First-principles data

Q: What does r2SCAN+rVV10 give for La3SnN in #194?
A: The formation enthalpy is -1.15 eV/atom.